{"compound": "ordered Sn0.5Ge0.5S", "space_group": "Pmc2_1, #26", "method": "r2SCANh", "heat of formation [eV/atom]": -0.4}
{"compound": "Cs6Cd6Te11", "space_group": "Pbam, #55", "method": "r2SCAN+rVV10", "heat of formation [eV/atom]": -0.9}
{"compound": "La8Mg2P3S6", "space_group": "R-3m, #166", "method": "DFT (PBEsol)", "heat of formation [eV/atom]": -1.9}
{"compound": "BaIn2SnTe4", "space_group": "P-42_1c, #114", "method": "r2SCAN+rVV10", "heat of formation [eV/atom]": -0.7}